According to PBEsol, LiSrN (P42/mmc) has a volume per atom of 18 A^3/atom.